Computed values

Task: estimate the PBE result for a neutral monovacancy in face-centered cubic copper (27-atom cell, from the pure elements).
Answer: E_form 0.92 eV
Experimentally, Cu (fcc, Fm-3m) has a vacancy formation energy of 1.24 eV (positron annihilation).

Q: What does SevenNet-0 (machine-learned potential) give for a neutral oxygen-site vacancy (2-fold site) in rhombohedral NaH6Al3Se2O14 (R-3m, #166) (26-atom cell, from the pure elements)?
A: The E_form is 0.98 eV.

Q: What does MACE-MPA-0 (machine-learned potential) give for neutral antisite aluminum on the gallium sublattice in trigonal Ga2BAl3N6 (P31m, #157) (36-atom cell, from the pure elements)?
A: The E_form is -1.75 eV.

Q: What does PET-OMat-S (machine-learned potential) give for a neutral cadmium-site vacancy in stannite copper cadmium germanium selenide (I-42m, #121) (32-atom cell, from the pure elements)?
A: The E_form is 1.48 eV.

Task: estimate the MACE-MPA-0 (machine-learned potential) result for neutral antisite germanium on the gallium sublattice in orthorhombic MgGa2GeN4 (Pmm2, #25) (32-atom cell, from the pure elements).
Answer: E_form 1.10 eV

Q: What does MS2 give for a neutral oxygen interstitial defect in L12 HfIr3 (32-atom cell, Hf-rich) (remark: doubtful: it includes the strain energy of another functional's geometry)?
A: The E_form is 0.42 eV.

Q: What does PBEsol give for a neutral arsenic-site vacancy (site 2 of 4) in monoclinic Ga5AlP2As4 (Pm, #6) (24-atom cell, from the pure elements)?
A: The E_form is 2.96 eV.

Q: What does r2SCAN+rVV10 give for a neutral nitrogen interstitial defect in orthorhombic ThGa (Pnma, #62) (32-atom cell, Ga-rich)?
A: The E_form is -2.51 eV.

Task: estimate the PET-OMat-S (machine-learned potential) result for neutral antisite ruthenium on the molybdenum sublattice in cubic TaWMoRu (F-43m, #216) (32-atom cell, from the pure elements).
Answer: E_form 0.34 eV

Q: What does PW91 give for a neutral aluminum-site vacancy in trigonal GaAlN2 (P3m1, #156) (36-atom cell, from the pure elements) (remark: doubtful: it includes the strain energy of another functional's geometry)?
A: The E_form is 8.98 eV.

Task: estimate the PBEsol result for a neutral phosphorus-site vacancy in hexagonal potassium phosphide (P6_3/mmc, #194) (24-atom cell, K-rich) (remark: doubtful: it includes the strain energy of another functional's geometry).
Answer: E_form 1.48 eV

Task: estimate the PBEsol result for a neutral Si-on-Mg antisite in Mg2Si (Fm-3m) (24-atom cell, Mg-rich).
Answer: E_form 1.76 eV

Task: estimate the LDA result for a neutral sulfur-site vacancy (site 2 of 6) in trigonal WMoS3Se (P3m1, #156) (36-atom cell, from the pure elements) (remark: doubtful: it includes the strain energy of another functional's geometry).
Answer: E_form 3.78 eV

Task: estimate the PW91 result for a neutral vanadium-site vacancy in hexagonal AlVN2H (P-6m2, #187) (under +2% of biaxial strain in the (0001) plane (on the ordered crystal's own axes), 35-atom cell, from the pure elements) (remark: doubtful: it includes the strain energy of another functional's geometry).
Answer: E_form 6.49 eV

Q: What does PBE give for a neutral hydrogen interstitial defect in monoclinic Ta4NbC5 (C2/m, #12) (30-atom cell, from the pure elements) (remark: doubtful: it includes the strain energy of another functional's geometry)?
A: The E_form is 2.03 eV.

Q: What does PBEsol give for neutral antisite aluminum on the arsenic sublattice (next to 1 Al and 3 Ga) in monoclinic Ga2AlAs3 (P2_1, #4) (24-atom cell, from the pure elements)?
A: The E_form is 2.64 eV.